formula & space group & system & theory & remark & (0/+1) donor level above the valence band [eV] & (0/+1) donor level below the conduction band [eV] \\
\hline
barium strontium oxide Ba$_4$SrO$_5$ & I4/m & Pr$_{\mathrm{Sr}}$ center & HSE06 hybrid DFT & 4f levels left out & 3.49 & 0.00 \\